DFT results

r2SCAN ΔSCF on r2SCAN+rVV10 geometries predicts that a surface Ir atom (bonded to O and 9 Ir, and to Ti of the adsorbate; 1.2 Å below the adsorbate-free surface's top heavy atom; one of 2 alike) beside reacted TiI4 (split into I3Ti (on Ir and O) and I (on Ir)) on Ir(111) with one fcc-bound O atom per four top-layer Ir atoms (2×2 periodicity) (surface coverage 0.98 nm⁻²) (remark: its lab check passed, but had no case like this; other products may be lower) has a binding energy of the Ir 4f7/2 photoemission line (zero at the Fermi level, calibrated using one measured line) of 60.63 eV, an Ir 4f7/2 relative binding energy (substrate line set to zero) of -0.18 eV, an initial-state contribution to the Ir 4f7/2 core-level shift relative to the substrate peak of -0.31 eV and a screening component of the substrate-referenced iridium 4f7/2 binding-energy shift of 0.13 eV.